First-principles data

Crystal  Space group  Theory  Electron effective mass [electron masses]
Pu2CdCuO8  #65  r²SCAN  2.30